Calculated properties

Ni₆AlSi (P4/mmm, No. 123)
functional: r2SCAN
width of the energy window where the principal components of Re ε differ in sign: 0.00 eV
CIELAB chroma C*_ab: 2
CIELAB L*: 86
CIELAB a*: -1
b* value: 2.3
lowest plasma energy ħω_p over all polarisations: 2.83 eV

CdInPS (R3m, No. 160)
functional: HSE06
average volume per atom: 25.6 Å³ per atom

NaLiZnSe₂ (P3m1, No. 156)
functional: r2SCAN
E_form: -1.17 eV per atom

HfMn₂ (P6₃/mmc, No. 194)
functional: r2SCAN
B_0: 93 GPa

HfGe₂O₆ (P4₂/mnm, No. 136)
functional: HSE06
E_form: -2.25 eV per atom

DyMgPd (213̄0) (P6̄2m, No. 189)
functional: r2SCAN
surface energy per unit area: 1.17 J/m²

Ta₃WSe₂S₆ (Imm2, No. 44)
functional: rev-vdW-DF2
E_form: -0.98 eV per atom

MnRhGe₄ (114) (I4/mcm, No. 140)
functional: r2SCAN
E_vac − E_F: 4.49 eV

Ag₂ZnGeTe₄ (I4̄, No. 82), temperature: 600, bands: hse06, doping: 20
functional: Boltzmann transport with scattering in proportion to the density of states (r²SCAN's bands fitted to HSE06's, with spin-orbit coupling)
Seebeck coefficient at 600 K and an electron concentration of 10²⁰ cm⁻³ with a scattering rate proportional to the density of states: -3 μV K⁻¹
thermoelectric power for 10²⁰ holes/cm³ at 600 K in the DOS scattering model: 83 μV K⁻¹

Ca3Au (Pnma)
functional: Meep, on r²SCAN
wire grid polarizer contrast ratio at 248 nm: 13.2 dB
wire-grid transmission for the passed polarisation at 248 nm: 47 %

CdAlSbTe (R3m, No. 160)
functional: r2SCAN
E_form: -0.40 eV per atom

K₂Cd₂Ge₂O₇ (P3̄1m, No. 162)
functional: PBE0, of the electrons alone, at long wavelengths
linear birefringence: 0.027
refractive index (RI): 1.799

KLiZnO₂ (C2/m, No. 12)
functional: r²SCAN+rVV10
magnetization M: 0.00 μB per atom

K3NaSn3Se8 (P4/nbm)
functional: r²SCAN+rVV10
E_form: -0.92 eV per atom

YTiSbO₆ (P312, No. 149)
functional: r2SCAN
ρ: 5.23 g/cc
energy above the convex hull of competing phases: 20 meV per atom
E_coh: 6.00 eV per atom

Ca2PN3 (Cmce)
functional: r²SCAN+U+rVV10
modulus of rigidity (G): 78 GPa
modulus of elasticity: 196 GPa

β-Mg₃As₂
functional: r²SCANh
magnetization M: 0.00 μB per atom

VMo2O6 (P42/mnm)
functional: r²SCAN+U
E_form: -2.18 eV per atom

Cd₄BeS₅ (I4̄, No. 82)
functional: r2SCAN
r2SCAN electron-phonon coupling constant λ at a doping of 0.1 holes per atom: 0.29
r2SCAN logarithmically averaged phonon energy ħω_log at a doping of 0.1 holes per atom: 14.1 meV
anisotropic T_c at a doping of 0.1 holes per atom (r2SCAN): 0.0 K
r2SCAN superconducting transition temperature at a doping of 0.1 holes per atom: 0.0 K

YCu₂Sb₂ (P4/nmm, No. 129)
functional: r²SCAN+rVV10
ρ: 7.37 g/cc
energy above the convex hull of competing phases: 215 meV per atom
E_coh: 4.00 eV per atom
DOS(E_F): 0.24 per eV per atom

SbO(AsO₄) (P2₁2₁2₁, No. 19), (001)-oriented surface
functional: r2SCAN
surface energy per unit area: 1.05 J/m²

HfZr₃C₂ (R3̄m, No. 166)
functional: r2SCAN
ρ: 7.66 g/cc
energy above the convex hull of competing phases: 6 meV per atom
E_coh: 7.19 eV per atom
DOS(E_F): 0.30 per eV per atom

Hf₂ZrC₃ (P3̄m1, No. 164)
functional: r2SCAN
unscreened plasma frequency ω_p from the r²SCAN functional: 3.52 eV
r2SCAN square-wire resistivity ρ (w = 8 nm, T = 300 K): 51.7 micro-ohm cm
phonon-limited electrical resistivity at 77 K from the Ziman formula: 0.95 micro-ohm cm
r2SCAN Drude scattering time τ at 300 K: 27.2 fs
r2SCAN relative temperature coefficient of the electron-phonon resistivity, d(ln ρ)/dT, at 300 K: 0.509 % per K
ratio of the largest to the smallest principal resistivity calculated with r2SCAN: 1.01

MgBeS₂ (I4̄2d, No. 122)
functional: r2SCAN
r2SCAN Boltzmann-transport lattice thermal conductivity κ_l along the best-conducting direction at 300 K: 25.51 W m-1 K-1